Simulation summary

## (11-20)-oriented CoSn surface (P6_3/mmc, no. 194)
r2SCAN results
specific surface energy: 1.31 J m⁻²

## Sr2AlO3Br (P4/nmm)
HSE06 results
computed Eg (direct): 5.78 eV
bandgap calculated with spin–orbit coupling (SOC): 5.18 eV

## ScNi4P2 (P4_2/mnm, no. 136)
r2SCAN results
computed electronic band gap: 0.00 eV

## Cu2CdGeTe4 (I-42m, no. 121), Al_i defect
the study of a defect (r2SCAN+rVV10, against HSE06's band edges) results
ΔEf of the defect at midgap under optimal growth conditions for its formation: 2.83 eV
interstitial formation energy at mid-gap (elemental reference): 1.62 eV

## GdHCl2 (P21/m)
r2SCAN+rVV10 results
energy barrier for interlayer sliding: 2.32 meV Å⁻²

## (101)-oriented LiRu2O6 surface (P4_2/mnm, no. 136)
r2SCAN results
specific surface energy: 0.55 J m⁻²

## CoNi7Si8 (P-1), (010) surface, no spin
PBEsol results
WF: 4.69 eV

## Zr3Ta2Ga3 (P63/mcm), (10-11) surface
r2SCAN results
WF: 3.61 eV

## Cu3Nb2O8 (P-1), compare: mixture
RPBE against the same mixture relaxed again results
RPBE energy relative to the mixture of competing phases: 41 meV per atom

## Ta3Ga2 (P4/mbm, no. 127)
r2SCAN results
bulk elastic modulus: 201 GPa

## (0001)-oriented Bi8Se3 surface (R-3m, no. 166)
rev-vdW-DF2 results
specific surface energy: 0.26 J m⁻²

## FeNiSi (Pnma, no. 62)
r2SCAN results
average energy of a set of vacancies: 1.45 eV

## ordered Ga0.5Al0.5Bi (I-42d, no. 122), face: (2 1 8)
r2SCAN+rVV10 results
area-averaged γ of the equilibrium crystal shape (ECS): 0.57 J m⁻²
flatness of the Wulff construction: 1
elongation of the Wulff shape: 1.05
particle sphericity from the Wulff construction: 0.94
formation energy E_f of 5 nm NPs: 0.162 eV/atom

## (311)-oriented ordered Hf0.5Zr0.5Zn surface (Fm-3m, no. 225)
r2SCAN results
specific surface energy: 2.04 J m⁻²

## (101)-oriented ScSbO4 surface (Pbcn, no. 60)
r2SCAN+rVV10 results
specific surface energy: 1.32 J m⁻²

## K3V3O8 (P-3m1)
r2SCAN+U+rVV10 results
largest atom-resolved magnetic moment: 1.47 μB
saturation magnetisation μ_0M_s: 0.00 T
energy advantage of parallel spin alignment over the best alternative arrangement: -5 meV per magnetic atom